{"compound": "Σ65 (740)[001] symmetric tilt grain boundary in fcc Rh", "method": "r²SCAN", "remark": "not checked against measurements", "separation work [J m-2]": 3.95}
{"compound": "Σ11 (441)/(-2-25)[1-10] asymmetric tilt grain boundary in bcc W", "method": "RPBE", "remark": "not checked against measurements", "separation work [J m-2]": 4.22}